According to LAK on r²SCAN geometries, an O atom (bonded to 2 Ga and 1 Zn; 2.84 Å from the defect) at an O vacancy (charge 0; the missing O was bonded to 3 Ga; nearest metals Ga at 1.5 Å, Ga at 1.7 Å, Ga at 2.7 Å, Zn at 3.1 Å and Zn at 3.2 Å) in amorphous ternary oxide containing gallium and zinc in a mole ratio of 1 to 1 (remark: such values missed their lab check; a learned potential made the glass) has a NQCC C_Q for ¹⁷O of 5.47 MHz.
At the r²SCAN with semicore states level, an O atom (bonded to 2 In and 1 Zn at 1.96 to 2.07 Å) in amorphous mixed oxide of indium, gallium and zinc in the atomic proportions 2:1:1 (pristine structure from quench run 2) (remark: such values missed their lab check; a learned potential made the glass) shows a NQCC C_Q for ¹⁷O of 5.14 MHz.
At the r²SCAN level, an O atom (bonded to 4 Zn at 1.92 to 2.06 Å) in amorphous mixed oxide of indium, gallium and zinc in the atomic proportions 1:1:4 (pristine structure from quench run 4) (remark: such values missed their lab check; a learned potential made the glass) shows a NQCC C_Q for ¹⁷O of -2.14 MHz and a quadrupolar asymmetry of 0.45.
At the r²SCAN level, an O atom (bonded to 2 In and 2 Zn at 1.96 to 2.22 Å) in amorphous In-Ga-Zn oxide (In:Ga:Zn = 4:2:3) (defect-free, quenched sample 2) (remark: such values missed their lab check; a learned potential made the glass) shows a NQCC C_Q for ¹⁷O of -1.47 MHz and a quadrupolar asymmetry of 0.61.